Computed values

[r2SCAN] 6H-Ir2InBa3O9: average spin moment per Ir atom including induced moments = 0.39 μB
[r2SCAN] CuIrRh2Y4 (space group P4/mmm, #123): volume-normalized absorption cross section of a small nanosphere in water (400–700 nm) = 24 μm²/μm³, volume-normalized absorption cross section of a small nanosphere in water (700–1350 nm) = 6.3 μm²/μm³
[r2SCAN+U+rVV10] ordered TiI1.5Br0.5 (space group Pmn21, #31): mean Bader charge on titanium atoms = 1.39 e, mean Bader charge on iodine atoms = -0.68 e, mean Bader charge on bromine atoms = -0.75 e
[r2SCAN+rVV10] SnCdSBr2 (space group Cmcm, #63): zz component of the Cd electric-field-gradient tensor in its principal axis system = -10.1 ×10²¹ V/m², asymmetry parameter η of the Cd EFG tensor = 0.03, zz component of the Sn electric-field-gradient tensor in its principal axis system = 16.1 ×10²¹ V/m², asymmetry parameter η of the Sn EFG tensor = 0.60, zz component of the S electric-field-gradient tensor in its principal axis system = 1.28 ×10²¹ V/m², asymmetry parameter η of the S EFG tensor = 0.35
[r2SCAN] Sn2RhBa2 (space group C2/m, #12): average Bader volume of Ba = 30.2 Å³, average Bader volume of Rh = 27.6 Å³, average Bader volume of Sn = 36.0 Å³
[r2SCAN] Pd5InS (space group P4/mmm): first-neighbor distance r(Pd–S) = 2.47 angstrom, first-neighbor distance r(Pd–In) = 2.83 angstrom
[r2SCAN+rVV10] HfPu2Rb2S6 (space group C2/m, #12): E_hull = 10 meV per atom, cohesion energy = 5.03 eV atom⁻¹, mass density = 5.39 g/cm³, formation energy per atom including spin-orbit coupling = -1.906 eV atom⁻¹
[r2SCAN] Sn4Ag3 (space group C2/m, #12): imaginary dielectric function ε2 (interband only) at 3 eV = 6.3, imaginary dielectric function ε2 (interband only) at 5 eV = 4.1